Calculated properties

- decomposition of surface-bound AlH₃ to surface-bound AlH₂ and hydrogen adatom on Rh(111): harmonic transition-state theory on r2SCAN+rVV10//rev-vdW-DF2 (remark: the same calculation in rev-vdW-DF2 missed its lab check on barriers; the slab's lower magnetic state isn't used) log10(k_f/s⁻¹) at 200 °C 13.0, log10(k_f/s⁻¹) at 300 °C 13.0, log10(k_f/s⁻¹) at 400 °C 13.1, reactive sticking coefficient at 300 °C (log10) 0.0
- reaction MoCp(CO)* → Mo(CO)* + (Cp)* on Mo(321): harmonic transition-state theory on optB88-vdW//rev-vdW-DF2 (remark: the same calculation in rev-vdW-DF2 missed its lab check on barriers; the barrier may be far too high, as the path may not begin at the reactant's lowest pose; DFT didn't follow the whole path) log10(k_f/s⁻¹) at 200 °C 3.7, log10(k_f/s⁻¹) at 300 °C 5.3, log10(k_f/s⁻¹) at 400 °C 6.5, log10 of the reverse rate constant in s⁻¹ at 300 °C, per site at unit coverages 6.3
- surface reaction of acac ligands with adsorbed NH₃ to adsorbed Hacac and NH₂ on Ru(10-11), Hacac: acetylacetone (enol), acac: acetylacetonate: harmonic transition-state theory on rev-vdW-DF2 (remark: this method missed its lab check on barriers) lg(k_f/s⁻¹) at 200 °C, site-normalised, unit coverages -0.1, lg(k_f/s⁻¹) at 300 °C, site-normalised, unit coverages 2.0, lg(k_f/s⁻¹) at 400 °C, site-normalised, unit coverages 3.6, log10 of the reverse rate constant in s⁻¹ at 300 °C, per site at unit coverages 6.6
- Al(CH₃)₂Cl* → Al(CH₃)₂* + Cl* on Al-terminated θ-CuAl₂(001) with 10.9 N/nm² preadsorbed, 1.46 nm² of surface per periodic cell: harmonic transition-state theory on RPBE//rev-vdW-DF2 (remark: the surface itself rearranges; may include a further rebuilding of the surface) log10(k_f/s⁻¹) at 200 °C 4.1, log10(k_f/s⁻¹) at 300 °C 5.7, log10(k_f/s⁻¹) at 400 °C 6.8, log10 of the reverse rate constant in s⁻¹ at 300 °C, per site at unit coverages 13.1
- scission of surface-bound CHCHCHC into surface-bound CHCHC and CH on Ir(111): harmonic transition-state theory on r2SCAN+rVV10//rev-vdW-DF2 (remark: the same calculation in rev-vdW-DF2 missed its lab check on barriers) log10(k_f/s⁻¹) at 200 °C 4.0, log10(k_f/s⁻¹) at 300 °C 5.7, log10(k_f/s⁻¹) at 400 °C 6.8, log10 of the reverse rate constant in s⁻¹ at 300 °C, per site at unit coverages 2.2
- Al(C₂H₅)₂F* fragmentation step giving Al(C₂H₅)F* + C₂H₅* on a NiAl(110) slab with an Al/Ni mixed termination: harmonic transition-state theory on optB88-vdW//rev-vdW-DF2 (remark: the same calculation in rev-vdW-DF2 missed its lab check on barriers) log10(k_f/s⁻¹) at 200 °C 9.0, log10(k_f/s⁻¹) at 300 °C 9.5, log10(k_f/s⁻¹) at 400 °C 9.9, log10 of the reverse rate constant in s⁻¹ at 300 °C, per site at unit coverages 10.5, reactive sticking coefficient at 300 °C (log10) 0.0
- the reaction cyclo[C(CH2CH3)(SiH2)CHCHCHCH]* → cyclo[C(CH2CH3)(SiH)CHCHCHCH]* + H* on Si-terminated IrSi(011) (axes b < a < c): harmonic transition-state theory on optB88-vdW//rev-vdW-DF2 (remark: the same calculation in rev-vdW-DF2 missed its lab check on barriers; the saddle has no imaginary mode on a rigid slab) log10(k_f/s⁻¹) at 200 °C 12.2, log10(k_f/s⁻¹) at 300 °C 12.3, log10(k_f/s⁻¹) at 400 °C 12.4, log10 of the reverse rate constant in s⁻¹ at 300 °C, per site at unit coverages 11.7
- CHCCHCHCC* → CHCCH* + CHCC* on Si-terminated PtSi(011) (b < a < c): harmonic transition-state theory on optB88-vdW//rev-vdW-DF2 (remark: the same calculation in rev-vdW-DF2 missed its lab check on barriers) log10(k_f/s⁻¹) at 200 °C -9.9, log10(k_f/s⁻¹) at 300 °C -5.9, log10(k_f/s⁻¹) at 400 °C -3.0, log10 of the reverse rate constant in s⁻¹ at 300 °C, per site at unit coverages 0.4
- SiHI* → SiH* + I* on the Si-terminated NbSi₂(10-12) surface: harmonic transition-state theory on optB88-vdW//rev-vdW-DF2 (remark: the same calculation in rev-vdW-DF2 missed its lab check on barriers; the saddle is mainly another motion than the bond's breaking) log10(k_f/s⁻¹) at 200 °C 7.7, log10(k_f/s⁻¹) at 300 °C 8.6, log10(k_f/s⁻¹) at 400 °C 9.2, log10 of the reverse rate constant in s⁻¹ at 300 °C, per site at unit coverages 2.6
- dissociation of adsorbed CH₃OH into adsorbed CH₃ and OH on the Al-terminated RuAl(100) surface: harmonic transition-state theory on r2SCAN+rVV10//rev-vdW-DF2 (remark: the same calculation in rev-vdW-DF2 missed its lab check on barriers; a structure isn't fully relaxed) log10(k_f/s⁻¹) at 200 °C 6.3, log10(k_f/s⁻¹) at 300 °C 7.7, log10(k_f/s⁻¹) at 400 °C 8.8, log10 of the reverse rate constant in s⁻¹ at 300 °C, per site at unit coverages -7.1, reactive sticking coefficient at 300 °C (log10) -1.5
- the reaction MoF5* → MoF4* + F* on Si-terminated hexagonal MoSi2(10-11): harmonic transition-state theory on RPBE//rev-vdW-DF2 (remark: the surface itself rearranges; it probably has a faster way to split; further bonds break past the saddle) log10(k_f/s⁻¹) at 200 °C 11.8, log10(k_f/s⁻¹) at 300 °C 12.0, log10(k_f/s⁻¹) at 400 °C 12.1, log10 of the reverse rate constant in s⁻¹ at 300 °C, per site at unit coverages 6.8, reactive sticking coefficient at 300 °C (log10) -0.1
- CH₂NH* → CH₂N* + H* on the Si-terminated C54-TiSi₂(111) surface: harmonic transition-state theory on optB88-vdW//rev-vdW-DF2 (remark: the same calculation in rev-vdW-DF2 missed its lab check on barriers) log10(k_f/s⁻¹) at 200 °C 1.2, log10(k_f/s⁻¹) at 300 °C 3.4, log10(k_f/s⁻¹) at 400 °C 4.9, log10 of the reverse rate constant in s⁻¹ at 300 °C, per site at unit coverages 4.3, reactive sticking coefficient at 300 °C (log10) -0.3